DFT results

Compound & Symmetry & System & Theory & Remark & Result \\
\hline
AgMgGaSe₃ (silver magnesium gallium selenide) & Cm & Al atom occupying a Mg lattice site (Al(Mg)), at the chemical potential limit most favorable to the defect & r²SCAN+rVV10 with HSE06 band edges & - & E_form at the VBM (q = +1) -0.43 eV; E_form at the VBM (q = 0) 0.84 eV; E_form at the VBM (q = -1) 2.90 eV \\
devitrite (Na₂Ca₃Si₆O₁₆) & - & Mg atom occupying a Na lattice site (Mg(Na)), 2i site at (0.1, 0.37, 0.02), under the growth conditions most favorable for the defect & r²SCAN with HSE06 band edges & further charges may be stable & E_form at the VBM (q = +1) -3.54 eV; E_form at the VBM (q = -1) 7.66 eV \\
löllingite (FeAs₂) & - & Si atom occupying an As lattice site (Si(As)), at the chemical potential limit most favorable to the defect & r²SCAN with HSE06 band edges & further charges may be stable & E_form at the VBM (q = +2) 0.34 eV; E_form at the VBM (q = +1) 0.78 eV; E_form at the VBM (q = -1) 1.56 eV \\
MoO3 & Pna21 & F on O's site, site 4a at 0.25 0.27 0.04, in the growth that favours it most & r²SCAN with HSE06 band edges & further charges may be stable & E_form at the VBM (q = +1) -2.49 eV \\
TiS3 & P21/m & Br on S's site, site 2e at 0.74 0.25 0.45, in the growth that favours it most & r²SCAN+rVV10 with HSE06 band edges & further charges may be stable & E_form at the VBM (q = +1) 0.75 eV; E_form at the VBM (q = 0) 1.75 eV \\
SrCaTeSe & R3m & H interstitial (Hᵢ), at the chemical potential limit most favorable to the defect & r²SCAN+rVV10 with HSE06 band edges & - & E_form at the VBM (q = +1) 0.93 eV; E_form at the VBM (q = -1) 2.97 eV \\
Zn2SnSiN4 & Pmn21 & C on N's site, site 4b at 0.22 0.82 0.89, in equilibrium with the phases into which the crystal would decompose & r²SCAN with HSE06 band edges & - & E_form at the VBM (q = +1) 3.69 eV; E_form at the VBM (q = 0) 3.50 eV; E_form at the VBM (q = -1) 4.75 eV \\
Y₂Hf₂O₅Se₂ & I4/mmm & O-on-Se antisite (O(Se)), at the chemical potential limit most favorable to the defect & r²SCAN with HSE06 band edges & - & E_form at the VBM (q = 0) 1.71 eV \\